Simulation summary

Compound & Space group & System & Method & Result \\
\hline
SnBiCsCl$_{6}$ & #149 & 119Sn Mössbauer resonance & r2SCAN+rVV10 & Sn Mössbauer isomer shift with respect to CaSnO$_{3}$ or SnO$_{2}$ 4.42 mm/s; quadrupolar splitting for Sn -0.08 mm/s; EFG V$_{zz}$ (Sn) 0.92 ×10²¹ V/m²; tin electric field gradient (EFG) asymmetry parameter 0.00 \\
SrCaYBiO6 & P-1 & - & DFT-r2SCAN & average atomic basin volume of strontium from Bader analysis 16.3 Å^3; average atomic basin volume of calcium from Bader analysis 12.6 Å^3; average atomic basin volume of yttrium from Bader analysis 12.2 Å^3; average atomic basin volume of bismuth from Bader analysis 12.3 Å^3; average atomic basin volume of oxygen from Bader analysis 15.0 Å^3 \\
Cs2BaCdBi2 & Pmc21 & - & r2SCAN+rVV10 & EFG V$_{zz}$ (Ba) 4.29 ×10²¹ V/m²; barium electric field gradient (EFG) asymmetry parameter 0.31; magnitude of the Ba quadrupole coupling constant 24.5 MHz; position of the highest-frequency peak in the barium NQR spectrum 12.4 MHz; EFG V$_{zz}$ (Cd) -3.70 ×10²¹ V/m²; cadmium electric field gradient (EFG) asymmetry parameter 0.76 \\
V5As & Cmmm & - & DFT-r2SCAN & reflectivity (450 nm) 54 %; reflectivity (550 nm) 53 %; reflectivity (633 nm) 54 %; reflectivity (650 nm) 55 % \\
K3LaTb2Se6 & C2/m & - & r2SCAN+rVV10 & hole effective mass along a 0.60 m0; effective hole mass parallel to b 0.61 m0; effective mass of holes along c* 3.0 m0 \\
Ga$_{2}$InBa$_{2}$As$_{4}$ & #12 & - & r2SCAN+rVV10 & formation energy -0.76 eV/atom \\
AuSr$_{4}$ & #87 & - & DFT-r2SCAN & EFG V$_{zz}$ (Sr) 2.30 ×10²¹ V/m²; strontium electric field gradient (EFG) asymmetry parameter 0.78; magnitude of the Sr quadrupole coupling constant 17.0 MHz; position of the highest-frequency peak in the strontium NQR spectrum 2.68 MHz \\
ZrNi4Cu & F-43m & - & DFT-r2SCAN & first-neighbor distance r(Ni–Ni) 2.34 Å; Ni–Cu nearest-neighbor distance 2.76 Å; Zr–Ni nearest-neighbor distance 2.77 Å \\